When TiCo (P4/mmm, #123) (in the unit cell of TiIr) is calculated with r2SCAN-L, the density of states within about 0.2 eV of the Fermi level is 0.903 states/eV per atom, the mean Fermi velocity is 3.315 10⁵ m/s, the spin polarisation near the Fermi level is 42.33 % and the largest spin moment on one atom is 1.301 μB.
We ran LDA (VWN) on Sc2HfAs3 (I4/mmm, #139) and found that its density of states within about 0.2 eV of the Fermi level is 0.293 states/eV per atom.
When TiZrVTe6 (Cm, #8) is calculated with MS-PBEl, the density of states within about 0.2 eV of the Fermi level is 0.313 states/eV per atom, the spin polarisation near the Fermi level is 30.21 % and the largest spin moment on one atom is 1.771 μB.
When In5As2Sb3 (Immm) is calculated with DFT-PBEsol, the density of states within about 0.2 eV of the Fermi level is 0.602 states/eV per atom.
We ran DFT-r2SCAN on TiFeCoIn (F-43m, #216) and found that its density of states within about 0.2 eV of the Fermi level is 0.238 states/eV per atom and its mean Fermi velocity is 1.827 10⁵ m/s.
When Mg2Au5P2 (P4/mmm, #123) (in the unit cell of Mg2Pd5P2) is calculated with DFT-r2SCAN, the density of states within about 0.2 eV of the Fermi level is 0.199 states/eV per atom.
We ran DFT-HSE06 on YMn2Ga2 (I4/mmm, #139) (remark: not the ground state) and found that its density of states within about 0.2 eV of the Fermi level is 0.425 states/eV per atom, its spin polarisation near the Fermi level is -8.00 % and its largest spin moment on one atom is 3.905 μB.
When A15 V3Pd (Pm-3n) (+3.38% shear strain between [001] and [110]) is calculated with DFT-HSE06, the density of states within about 0.2 eV of the Fermi level is 1.118 states/eV per atom, the energy relative to the unstrained cell is 3.701 meV/atom and the shear stress is 2.598 GPa.
When Ag2NiAu (P4/mmm, #123) is calculated with DFT-HSE06 (remark: doubtful: the average over energy may be far from the value at the Fermi level itself, and can even change the other way), the density of states within about 0.2 eV of the Fermi level is 0.390 states/eV per atom.
When MoCo2Cu (I4/mmm, #139) is calculated with optB86b-vdW, the density of states within about 0.2 eV of the Fermi level is 0.628 states/eV per atom and the mean Fermi velocity is 3.560 10⁵ m/s.
When iridium monosilicide (Pmmn, #59) is calculated with MS-B86bl, the density of states within about 0.2 eV of the Fermi level is 0.431 states/eV per atom and the mean Fermi velocity is 5.302 10⁵ m/s.
When Rh2MnGa (Fm-3m, #225) (in the unit cell of Co2MnGa) is calculated with LAK, the density of states within about 0.2 eV of the Fermi level is 0.461 states/eV per atom, the mean Fermi velocity is 3.060 10⁵ m/s, the spin polarisation near the Fermi level is 78.01 % and the largest spin moment on one atom is 3.486 μB.